Relaxed structures from a DFT study of a Ge vacancy near the interface of HfO2/SiO2 on Si0.75Ge0.25(001) strained to Si

They can include metastable forms and reference structures, such as a clean host or a free molecule. Learned potentials proposed many of the starting structures, and made any amorphous part.

A periodic cell (Ge43H8Hf66O260Si200, charge -2), relaxed in HSE06:
577
Lattice="10.8885 10.8885 0 -10.8885 10.8885 0 1.0626 -0.3853 38.1647" pbc="T T T"
O -2.589 8.144 0.124
O 2.842 13.641 0.085
O -7.945 13.663 0.05
O -2.533 19.008 0.125
Si -1.402 9.252 0.233
Si 4.047 14.735 0.248
Si -1.397 20.166 0.224
Si 2.108 7.028 0.317
Si 4.102 9.383 0.271
Si -6.894 9.497 0.333
Si 1.602 12.616 0.343
Si -6.854 14.889 0.268
Si 1.999 17.985 0.33
Si -3.72 7.022 0.414
Si -3.668 17.882 0.417
Si 1.583 2.013 0.486
Si -1.737 3.546 0.544
Si 7.512 12.685 0.516
Si -1.777 14.437 0.522
Si -3.443 12.691 0.551
Si 0.276 8.074 1.468
Ge 2.825 10.907 1.544
Si 0.249 19.043 1.541
Ge -5.339 8.245 1.63
Ge 5.614 8.188 1.642
Si -2.393 10.926 1.648
Ge -8.144 11.063 1.61
Si 5.676 13.642 1.629
Si -5.259 13.713 1.647
Si 3.069 16.397 1.643
Ge -2.618 5.398 1.709
Si 8.564 10.959 1.65
Si 2.902 5.422 1.76
Ge 0.06 13.63 1.766
Ge -2.584 16.275 1.752
Ge 0.114 3.173 2.046
Si -0.944 6.606 2.915
Si 4.293 12.228 2.93
Si 4.328 6.758 3.021
Si 1.517 9.464 2.956
Si -9.388 9.557 3.005
Ge -3.874 9.605 2.998
Ge 7.055 9.621 2.961
Si -6.725 12.423 3.007
Ge 1.554 15.091 2.993
Si -1.072 17.669 2.967
Si -1.052 1.366 3.131
Si -3.968 4.079 3.134
Si -6.55 6.815 3.104
Si -1.12 12.158 3.175
Si -3.974 14.983 3.155
Si 0.468 4.92 3.992
Ge 2.644 3.026 4.3
Ge -2.408 8.056 4.281
Si 2.919 8.111 4.324
Ge 2.933 13.598 4.34
Si -2.555 2.663 4.412
Si -7.98 8.206 4.364
Si 0.267 10.8 4.447
Si 5.602 10.884 4.364
Si -5.338 10.982 4.352
Si -2.539 13.588 4.42
Si 0.2 16.381 4.437
Ge -2.481 19.037 4.351
Si -5.237 5.463 4.499
Si 5.619 5.469 4.504
Si -10.635 10.887 4.492
Si 1.573 6.566 5.5
Si -1.071 4.024 5.656
Si 4.242 4.055 5.748
Si -1.124 9.442 5.726
Si 4.266 9.484 5.73
Si -3.907 12.225 5.731
Si 6.956 12.215 5.729
Si 1.569 17.735 5.74
Si -3.808 6.796 5.787
Si -6.595 9.544 5.756
Si 1.59 12.219 5.778
Si -9.25 12.276 5.791
Si -1.151 14.961 5.771
Si 4.26 14.975 5.76
Si -3.855 17.695 5.802
Si -1.141 20.409 5.758
Ge 0.229 7.96 6.99
Si 0.205 2.679 7.14
Si -2.414 5.405 7.076
Ge 2.92 5.447 7.122
Si -5.207 8.167 7.122
Si 5.654 8.167 7.148
Ge -2.515 10.83 7.085
Si 2.968 10.881 7.129
Ge 8.347 10.868 7.124
Ge -5.274 13.579 7.111
Si 0.216 13.588 7.136
Ge 5.608 13.576 7.118
Ge 2.906 16.347 7.138
Si -7.923 10.912 7.154
Si -2.484 16.34 7.154
Ge 0.182 19.029 7.156
Ge 1.56 9.448 8.426
Si -1.15 1.337 8.51
Ge -3.853 4.085 8.476
Si 1.547 4.07 8.506
Si -1.138 6.741 8.525
Si -6.551 6.792 8.502
Si 4.314 6.785 8.512
Ge -9.308 9.545 8.53
Si -3.868 9.501 8.529
Si 7.003 9.507 8.541
Si -1.148 12.209 8.479
Ge -3.892 14.975 8.514
Si 1.545 14.964 8.523
Si -6.583 12.23 8.563
Si 4.288 12.219 8.554
Si -1.162 17.665 8.575
Si 0.158 10.807 9.824
Si 2.948 2.764 9.87
Si -5.233 5.431 9.889
Si 0.218 5.408 9.913
Si 5.628 5.437 9.915
Ge -7.911 8.138 9.927
Si -2.504 8.134 9.881
Ge 2.964 8.14 9.919
Si 8.359 8.156 9.921
Si -5.186 10.883 9.906
Si 5.688 10.887 9.913
Si 11.036 10.859 9.894
Ge -2.522 13.546 9.911
Si 2.947 13.643 9.87
Ge 8.361 13.554 9.927
Si 0.21 16.307 9.925
Si 1.557 1.365 11.104
Si 1.55 12.216 11.066
Si -3.889 6.794 11.232
Si -1.181 14.962 11.249
Si -1.178 4.082 11.252
Si 4.308 4.081 11.328
Si 1.566 6.771 11.295
Si 6.982 6.795 11.253
Si -6.503 9.525 11.258
Si -1.183 9.499 11.299
Si 4.369 9.527 11.256
Si 9.698 9.512 11.33
Si 4.322 14.969 11.31
Si 1.573 17.66 11.301
Si -3.878 12.197 11.368
Si 7.002 12.201 11.375
Ge 0.176 2.627 12.52
Ge -7.925 10.96 12.478
Ge 2.954 10.96 12.477
Ge 0.175 13.488 12.493
Si 0.21 8.145 12.647
Ge -2.552 5.445 12.655
Si 2.982 5.505 12.679
Ge -5.19 8.148 12.711
Ge 5.685 8.157 12.72
Si -5.224 13.589 12.732
Si 5.66 13.592 12.735
Ge -2.555 16.329 12.657
Si 2.99 16.385 12.671
Si 0.212 19.033 12.655
Si -2.539 10.821 12.758
Si 8.341 10.834 12.777
Si -9.242 9.561 13.849
Si 1.642 9.559 13.848
Ge 1.57 14.912 13.833
Ge 1.568 4.046 13.861
Si -1.148 6.82 14.044
Si -6.598 12.192 14.044
Si -1.117 12.165 14.031
Si 4.283 12.193 14.042
Si 9.771 12.177 14.043
Si -1.145 17.7 14.046
Si -3.905 14.961 14.128
Si 6.986 14.966 14.124
Si 4.238 6.885 14.166
Si 4.244 17.769 14.159
Ge -3.843 9.482 14.309
Ge 7.038 9.487 14.319
Si 2.642 2.472 15.209
Si 0.02 5.18 15.197
Si 2.636 13.355 15.206
Si 0.025 16.049 15.18
Si 0.554 0.149 15.271
Si -2.182 2.943 15.29
Si -7.624 8.746 15.32
Si 3.259 8.746 15.324
Si 0.55 11.034 15.27
Si -2.182 13.819 15.284
Si -5.035 5.73 15.425
Si 5.851 5.73 15.426
Si -5.822 10.389 15.353
Si 5.058 10.392 15.357
Si -2.63 7.798 15.605
Si 8.258 7.796 15.605
O 1.57 1.348 15.718
O 1.564 12.234 15.719
O -1.081 4.075 15.77
O -1.073 14.946 15.759
O -3.815 6.716 15.881
O 7.075 6.712 15.88
H 0.77 5.788 16.317
H 0.788 16.644 16.298
O 3.06 3.261 16.568
O -2.719 13.065 16.638
O 8.161 13.08 16.641
O 3.051 14.154 16.561
O 0.308 10.225 16.686
O 0.316 21.115 16.686
O 2.488 8.641 16.809
H -5.576 10.807 16.764
H 5.294 10.82 16.767
O 2.497 19.53 16.808
O 5.139 5.369 16.854
O 5.145 16.25 16.852
O -1.984 8.043 17.109
O -1.982 18.933 17.107
Si 1.285 9.349 17.654
Si 1.293 20.237 17.653
Si 2.592 3.358 18.106
Si -3.02 13.581 18.136
Si 7.869 13.584 18.143
Si 2.59 14.248 18.101
O -4.412 14.401 18.063
O 6.474 14.4 18.087
O 1.076 3.967 18.235
O -0.84 5.9 18.175
O 1.073 14.854 18.233
O -0.838 16.788 18.166
Si -1.09 7.489 18.347
Si -5.568 15.51 18.26
Si 5.319 15.512 18.264
Si -1.085 18.377 18.343
O 0.341 8.239 18.36
O 0.347 19.124 18.354
O -1.658 3.457 18.631
O -1.661 14.346 18.625
O 2.663 12.78 18.746
O 3.831 4.192 18.771
Si -0.381 4.472 18.801
O -8.926 10.248 18.826
O 1.957 10.251 18.824
O -8.226 12.779 18.752
O 3.827 15.083 18.767
Si -0.383 15.36 18.795
O -3.4 12.364 19.108
O 7.499 12.356 19.104
O 5.943 5.543 19.443
O -4.954 5.553 19.445
Si -8.838 11.623 19.675
Si 2.049 11.627 19.672
O -1.858 7.744 19.786
O -1.849 18.632 19.784
O 0.544 12.127 20.048
O 0.544 1.232 20.051
O -4.236 10.071 20.14
O 6.655 10.069 20.138
O -0.177 4.693 20.379
Si -3.366 11.43 20.409
Si 7.525 11.427 20.408
O -0.182 15.583 20.374
O -1.779 11.127 20.638
O 9.11 11.122 20.644
Si -4.52 5.179 20.96
O -7.981 11.455 21.031
O 2.906 11.457 21.027
Si -4.519 16.063 20.96
Si -0.508 1.013 21.228
Si -0.508 11.904 21.225
O -3.08 4.527 21.253
O -3.079 15.412 21.257
Si -1.695 7.977 21.382
Si -1.691 18.865 21.381
Hf -4.903 8.79 21.46
Hf 5.988 8.786 21.456
O -5.627 15.046 21.601
O 5.262 15.049 21.602
O 6.361 6.648 21.659
O -4.528 6.651 21.662
O 3.234 5.761 21.838
O -0.543 8.938 21.792
O -3.843 12.103 21.79
O 7.046 12.104 21.787
O 3.234 16.65 21.842
O -0.541 19.825 21.797
Hf -1.186 4.452 21.987
O -6.748 8.228 22.042
O 4.142 8.228 22.041
Hf -1.185 15.341 21.985
O -0.862 2.4 22.066
O -0.863 13.29 22.065
O -1.581 6.563 22.228
O -3.046 8.544 22.195
O 7.844 8.541 22.191
O -1.579 17.45 22.226
O 2.839 3.148 22.338
O 1.548 7.705 22.321
O 2.838 14.037 22.337
O 1.548 18.594 22.328
Si 3.872 4.37 22.361
Si 3.873 15.258 22.363
O 0.153 0.273 22.511
Si 3.008 7.191 22.539
O 0.154 11.162 22.506
Si 3.009 18.08 22.543
O 5.417 10.247 22.74
O -5.481 10.253 22.742
Hf -7.768 11.924 22.937
Hf 3.117 11.925 22.934
O 0.375 4.798 23.317
Hf 0.69 9.234 23.301
O 0.375 15.688 23.316
Hf 0.691 20.123 23.308
O 2.589 9.958 23.449
Hf -3.322 6.629 23.484
O -8.299 9.959 23.456
Hf -3.321 17.515 23.482
Hf -4.323 11.739 23.683
Hf 6.568 11.738 23.68
O -6.014 12.82 23.739
O 4.876 12.818 23.729
O 1.576 1.821 23.891
O 1.573 12.71 23.889
O 3.827 4.603 24.015
O -4.43 5.009 23.996
O 3.829 15.488 24.017
O -4.431 15.895 23.991
Hf -0.46 1.542 24.124
O -2.046 4.862 24.112
Hf -0.463 12.432 24.121
O -2.047 15.751 24.113
O 3.342 7.215 24.21
O -5.017 7.607 24.208
O 5.872 7.606 24.207
O -2.496 12.871 24.166
O 8.397 12.869 24.166
O 3.343 18.102 24.214
Hf 1.832 3.831 24.347
Hf -6.451 9.197 24.3
Hf 4.437 9.195 24.292
Hf 1.83 14.719 24.347
O 0.56 7.828 24.83
O 0.561 18.718 24.836
Hf -0.478 6.032 24.897
O -2.177 7.435 24.947
O -0.262 10.613 24.904
O 10.634 10.613 24.912
Hf -0.477 16.92 24.896
O -2.175 18.324 24.943
O -4.676 10.158 25.058
O 6.208 10.16 25.059
Hf 5.033 5.918 25.159
O -7.184 11.217 25.244
O 3.699 11.221 25.232
Hf -3.404 14.496 25.184
Hf 7.485 14.495 25.186
Hf 5.031 16.807 25.16
O 0.107 3.061 25.432
O 0.104 13.95 25.429
O 1.363 5.486 25.621
O 1.364 16.373 25.62
O -4.327 12.568 25.691
O 6.561 12.57 25.683
Hf -6.365 13.072 25.881
Hf 4.523 13.076 25.866
O 2.703 3.007 26.062
O 2.701 13.895 26.06
O -5.318 14.895 26.099
O 5.571 14.897 26.099
Hf 2.146 7.317 26.18
O -7.191 8.773 26.196
O 3.698 8.777 26.191
Hf 2.146 18.203 26.185
O -4.208 6.279 26.502
O 6.687 6.266 26.496
O 3.742 6.028 26.672
O -2.292 9.763 26.69
O 8.598 9.77 26.688
O 3.742 16.913 26.676
O -1.113 6.002 26.773
O -1.112 16.887 26.771
Hf 8.292 7.578 26.948
Hf 6.814 10.647 26.922
Hf -4.07 10.653 26.921
O 1.452 0.771 27.035
Hf -2.596 7.581 26.952
O 1.272 9.123 27.039
Hf -0.372 10.428 26.963
Hf 10.517 10.425 26.971
O 1.445 11.662 27.023
O 1.275 20.01 27.048
O -2.915 3.761 27.077
Hf -7.876 10.467 27.093
Hf 3.008 10.473 27.079
O -2.916 14.641 27.078
O -0.966 1.455 27.221
O -0.975 12.343 27.214
Hf 0.93 2.708 27.337
Hf 0.926 13.6 27.339
O -6.207 11.786 27.522
O 4.682 11.794 27.507
O -4.413 8.848 27.738
O 6.493 8.826 27.723
Hf -4.385 4.93 28.073
Hf -4.388 15.802 28.071
O 1.938 6.906 28.232
O -0.921 7.938 28.186
O 1.937 17.792 28.236
O -0.92 18.827 28.182
O 7.251 12.037 28.342
O -0.51 3.916 28.367
O -3.645 12.029 28.358
O -0.516 14.805 28.366
O 2.23 3.788 28.488
O 2.233 14.677 28.488
Hf -2.029 13.387 28.555
Hf 8.864 13.391 28.554
O -5.991 14.569 28.642
O 4.901 14.587 28.644
Hf 3.372 5.468 28.663
O -2.87 6.183 28.713
Hf 3.375 16.359 28.669
O -2.871 17.065 28.708
Hf -0.938 5.86 28.922
Hf -0.94 16.75 28.921
O -5.682 6.417 29.018
O 5.212 6.399 29.009
O 2.762 9.726 29.041
O -0.277 10.331 29.037
O 10.616 10.328 29.048
Hf 0.823 8.513 29.149
O -8.116 9.723 29.055
Hf 0.83 19.403 29.151
Hf -5.311 12.762 29.396
Hf 5.588 12.78 29.372
O 0.917 1.869 29.539
O 0.91 12.761 29.52
Hf 5.761 8.337 29.558
Hf -5.153 8.365 29.571
O -3.6 14.357 29.581
O 7.293 14.362 29.575
O 5.403 10.497 29.808
O -5.51 10.516 29.856
O -7.188 12.405 30.079
O 3.722 12.407 30.054
O 0.174 6.936 30.272
O 0.17 17.833 30.276
Hf 2.342 2.989 30.382
O -1.627 12.762 30.435
O 9.262 12.765 30.436
Hf 2.343 13.864 30.376
O 2.882 5.114 30.538
O -3.534 8.24 30.536
O 7.374 8.218 30.534
O 2.881 15.998 30.544
Hf -7.317 10.387 30.732
Hf 3.61 10.376 30.689
Hf -0.007 11.376 30.757
Hf 10.889 11.378 30.767
O -1.353 4.661 30.913
O -1.347 15.545 30.916
O -6.5 8.508 31.08
O 4.407 8.492 31.051
O 0.883 9.363 31.051
O 0.919 20.254 31.056
O -5.054 13.392 31.424
O 5.847 13.39 31.405
Hf -2.97 14.138 31.578
Hf 7.923 14.137 31.576
O 1.917 0.855 31.83
O 1.046 3.699 31.832
O 1.936 11.744 31.756
O 1.056 14.577 31.834
Si -0.321 4.507 32.139
Si -3.185 8.418 32.103
Si 7.711 8.411 32.102
Si -0.312 15.387 32.137
O 3.499 3.4 32.227
O -3.835 4.931 32.234
O 3.506 14.281 32.224
O -3.824 15.822 32.241
O -1.725 7.852 32.341
Hf 0.266 7.874 32.327
O -1.714 18.746 32.349
Hf 0.276 18.76 32.325
O 2.391 7.221 32.417
O -1.019 10.996 32.45
O 9.867 10.985 32.444
O 2.395 18.108 32.436
O -3.425 9.958 32.495
O 7.459 9.956 32.474
Hf 2.506 5.197 32.637
Hf 2.517 16.082 32.64
Si -6.076 13.499 32.703
Si 4.824 13.49 32.679
O 0.339 5.822 32.783
O 3.201 9.845 32.847
O -3.084 12.598 32.79
O 7.803 12.592 32.787
O 0.351 16.704 32.779
O -4.392 7.598 32.911
O 6.507 7.596 32.914
O -7.694 9.853 32.908
O 4.244 12.004 33.018
O 4.73 5.965 33.104
Hf 4.047 7.957 33.137
Si -2.487 11.145 33.109
Si 8.398 11.136 33.095
Si 2.734 11.366 33.148
O -6.661 12.02 33.059
O 4.722 16.85 33.104
O -1.145 3.602 33.237
Hf -6.84 7.966 33.151
Si -8.167 11.376 33.227
O -1.128 14.475 33.234
Si -4.519 5.948 33.252
Si 6.377 5.947 33.26
O -5.476 14.219 34.028
O 5.425 14.194 34.014
O 0.288 8.719 34.106
O 0.296 19.615 34.102
O 1.91 11.673 34.458
O 1.942 0.789 34.576
O 2.441 5.219 34.579
O 2.451 16.098 34.592
O -3.708 5.851 34.654
O 8.248 10.948 34.709
O -2.648 10.971 34.724
O -3.692 16.74 34.659
Si -0.922 3.438 34.91
Si -0.909 14.319 34.905
O 3.408 7.621 34.971
O 3.42 18.504 34.992
O 0.61 2.906 35.215
O 0.62 13.768 35.225
O -1.288 4.909 35.444
O -1.628 7.46 35.394
O -2.1 13.389 35.424
O 8.783 13.375 35.41
O -1.251 15.802 35.422
O -1.623 18.355 35.394
O 3.475 2.572 35.509
Si -0.135 8.132 35.548
O 3.48 13.412 35.475
Si 5.105 13.668 35.548
Si -0.132 19.029 35.541
Si -2.42 6.07 35.636
Si 2.449 6.454 35.627
Si 1.95 12.836 35.602
Si -5.787 13.719 35.581
Si -2.395 16.951 35.631
Si 2.444 17.344 35.623
Si 1.945 2.012 35.679
Si -3.103 12.143 35.748
Si 7.799 12.117 35.734
O 6.188 12.441 35.658
O -4.705 12.484 35.673
O 0.936 6.973 35.875
O 0.933 17.863 35.866
O -0.075 9.195 36.791
O -5.434 14.734 36.791
O 5.436 14.653 36.797
O -0.059 20.094 36.784
O 1.869 12.131 37.047
O 2.876 5.867 37.064
O -3.064 6.023 37.114
O 2.852 16.793 37.089
O -3.003 16.876 37.12
O 1.801 1.48 37.199
H 5.815 9.612 37.246
O -2.794 11.68 37.245
O 8.116 11.657 37.229
H -5.187 9.674 37.281
H -0.243 14.462 37.349
H -0.209 3.576 37.369
O 4.071 7.904 37.924
O -6.908 7.975 38.017
